Simulation summary

crystal	system	functional	remark	outward kinetic energy left to the Cl once it has escaped (estimated after a recoil of 7.568 eV) [eV]	outward kinetic energy left to the Cl once it has escaped (estimated after a recoil of 8.378 eV) [eV]
rearranged form of bare monoclinic HfO2(001), then modified (O replaced by 2 Cl: 2.8 per nm²)	recoil ejection of Cl from the surface, kick along the outward normal to the Cl atom, which has 3 Cl-Hf bonds to the surface and lies 2.26 Å below the highest atom, 1.06 nm² cell at 0 K	r2SCAN molecular dynamics	not checked against measurements	0.34	1.30